DFT results

Q: What does GGA-PBEsol give for monoclinic ordered Ge$_{0.5}$Si$_{0.5}$O$_2$(010) (P2$_1$/c) (t$_{film}$ = 6.5 Å)?
A: The average nearest-neighbour interatomic distance is 1.763 Å, the separation of the film's two opposite outermost atomic planes is 6.204 Å and the shortest interatomic contact is 1.709 Å.